Computed values

We ran PET-OMat-S (machine-learned potential) on intermetallic Mg3Au2Cu (Cmmm, #65) and found that its Hill-averaged shear modulus GH is 31.24 GPa, its E_Hill is 82.19 GPa, its isotropic Poisson ratio (VRH) is 0.315, its aggregate compressional wave velocity VP is 3.691 km s⁻¹, its shear sound speed (polycrystalline) is 1.916 km s⁻¹ and its Debye temperature from elastic constants is 247.1 K.
When Hf3WN4 (Cmmm) is calculated with MACE-MPA-0 (machine-learned potential), the Hill-averaged shear modulus GH is 113.8 GPa, the E_Hill is 302.2 GPa, the isotropic Poisson ratio (VRH) is 0.328, the aggregate compressional wave velocity VP is 5.586 km s⁻¹, the shear sound speed (polycrystalline) is 2.828 km s⁻¹ and the Debye temperature from elastic constants is 420.4 K.
We ran PET-OMat-S (machine-learned potential) on LaMgGa2Al (I-4m2) and found that its Hill-averaged shear modulus GH is 39.26 GPa, its E_Hill is 97.09 GPa, its elastic stiffness c11 is 106.7 GPa, its elastic stiffness c12 is 36.74 GPa, its elastic stiffness c13 is 42.72 GPa and its elastic stiffness c33 is 95.14 GPa.
We ran PET-OMat-S (machine-learned potential) on intermetallic GdNi4Sn (Cmmm, #65) and found that its Hill-averaged shear modulus GH is 58.38 GPa, its E_Hill is 151.8 GPa, its isotropic Poisson ratio (VRH) is 0.300, its aggregate compressional wave velocity VP is 4.728 km s⁻¹, its shear sound speed (polycrystalline) is 2.526 km s⁻¹ and its Debye temperature from elastic constants is 337.3 K.